{"compound": "Sn2Co4Ti2HfSb", "space_group": "Imm2, no. 44", "method": "PBEsol", "G-modulus [GPa]": 76, "modulus of elasticity [GPa]": 196}